First-principles data

crystal  symmetry  system  functional  remark  result  expt.
fergusonite YNbO4  C2/c  -  r2SCAN  -  computed maximum bandgap in the neighbourhood of the Fermi energy 4.098 eV; computed energy separation between the highest filled and lowest empty states 4.098 eV  optical gap 4.3 eV (luminescence excitation spectrum)
Zn2CdTe3  Cmc21  In substituting for Zn, 25% In  HSE06  -  computed maximum bandgap in the neighbourhood of the Fermi energy 1.156 eV; computed energy separation between the highest filled and lowest empty states 0.000 eV  -
RuZr₆Te₂  No. 157  neutral tellurium self-interstitial (Teᵢ), 27-atom supercell, elemental reference states  r2SCAN+SOC  doubtful: it includes the strain energy of another functional's geometry  formation energy E_f 2.59 eV  -
CsH₆AsC₂Se₂  No. 15  neutral cesium monovacancy (VCs), simulation box of 48 atoms  HSE06  doubtful: the run may have ended in a false, metastable or unconverged electronic or spin state  computed energy separation between the highest filled and lowest empty states 0.000 eV; highest spin moment of any atom 0.128 μB  -
AuSc₄SeS₂  No. 10  neutral gold monovacancy (VAu), simulation box of 32 atoms  r2SCAN  -  mean radial shift ⟨Δr⟩ of the defect's first neighbours (negative if inward) -0.031 Å; maximum host-atom displacement 0.043 Å  -
Se  P212121  -  r2SCAN+rVV10  -  computed maximum bandgap in the neighbourhood of the Fermi energy 1.637 eV; computed energy separation between the highest filled and lowest empty states 1.637 eV  Se (P3121): band gap 1.79 eV
CaMgAuIn  Cmc21  (110) surface, 8.2 Å film  PET-MAD-S 1.6 (machine-learned potential)  -  γ_surf 1.06 J m-2  -
Ba3Au2Zn2As4  P-3m1  Co substituting for Au, 1 in 6  SOGGA  doubtful: it includes the strain energy of another functional's geometry  energy of substitution 1.32 eV  -
weberite-type AlCoAg₂F₇  -  fluorine-site chlorine (ClF) (next to 2 Co), site fraction 1/28  r2SCAN  -  net spin magnetisation per cell 12 μB; highest spin moment of any atom 2.704 μB  -
SnIn₂SrO₆  No. 146  tin-site antimony (SbSn), site fraction 1/4  r2SCAN+D3(BJ)  -  energy of substitution 1.53 eV  -
Ba2TiMoO6  Fm-3m  -  r2SCAN  doubtful  DOS within ~0.4 eV of EF 0.411 states/eV per atom  -
ordered Ta₀.₅Nb₀.₅Mo₂P₃  No. 187  neutral molybdenum-on-niobium antisite defect (MoNb), simulation box of 48 atoms  r2SCAN  -  DOS within ~0.4 eV of EF 0.416 states/eV per atom  -
Y3PdAg2  P4/mmm  (110) surface, 5.0 Å film  r2SCAN+SOC  -  γ_surf 1.04 J m-2  -
ordered Mg₀.₂₅Hg₀.₇₅S₀.₂₅Te₀.₇₅  No. 6  -  PBEsol  -  incompressibility 42 GPa  -
Y2ScAlO6  P21/c  -  HSE12  -  computed VBM–CBM gap 6.88 eV  -
ZnHf₂  No. 139  hafnium-site titanium (TiHf), site fraction 1/18  AM05  -  DOS within ~0.4 eV of EF 0.746 states/eV per atom  -
NiCu₃Te₄  No. 215  tellurium-site iodine (ITe), site fraction 1/16  AM05  doubtful: it includes the strain energy of another functional's geometry  energy of substitution -0.20 eV  -
MgRhZn  I4mm  Cd substituting for Mg, 1 in 9  r2SCAN+SOC  -  DOS within ~0.4 eV of EF 0.274 states/eV per atom  -
Al₄Cu₃Ru  No. 123  aluminum-site indium (InAl), site fraction 1/16  rev-vdW-DF2  -  DOS within ~0.4 eV of EF 0.342 states/eV per atom  -
marrite (PbAgAsS₃)  -  (001) facet, slab thickness = 3.6 Å  PBEsol  -  computed minimum direct band gap 1.591 eV  -
ordered Hg₀.₅Zn₀.₅S₀.₅Se₀.₅  No. 8  -  HSE06  -  lattice parameter along the a axis 15.08 Å; lattice parameter b 4.095 Å; c lattice constant 7.130 Å; ρ_calc 6.396 g cm⁻³; average nearest-neighbor distance 2.459 Å; cell angle beta (conventional cell) 117.2 deg  -
Ta₂₅Ca₂C₂₇  No. 166  dopants far apart  r2SCAN  doubtful  pair interaction energy (negative = attractive) -0.025 eV  -
Ga₂Zn₂N₂SO  No. 6  -  PBEsol  -  shear sound speed (polycrystalline) 3.283 km s⁻¹; Debye temperature from elastic constants 461.2 K  -
Ruddlesden-Popper Cu₂K₃F₇  -  neutral fluorine monovacancy (VF) (site 3 of 3), 24-atom supercell, elemental reference states  HSE06  doubtful: it includes the strain energy of another functional's geometry  formation energy E_f 3.89 eV  -